DFT results

[one-shot HSE06 on r2SCAN+rVV10 orbitals and geometries] free-standing Hf0.5Zr0.5O2 slab (parent phase: polar orthorhombic Pca21, orientation: (001), cation layers: 6), polar axis c, Hf and Zr in alternate planes, 1×2 cell, with 2 × (OH⁻ added on the positive face and H⁺ added on the negative face), doped with 2 Ga for Hf and 1 O vacancy per 53 Å² cell, dopants in the outermost cation layer at the polarization's negative face (remark: the same calculation in r2SCAN+rVV10 missed its lab check; includes a lasting rearrangement of the host; the doped film is only metastable with the dopants in the middle; includes a lasting rearrangement of the host with the dopants in the middle; includes a rearrangement of a face with the dopants in the middle): segregation energy from the film's middle (negative if favorable) = -0.678 eV per Ga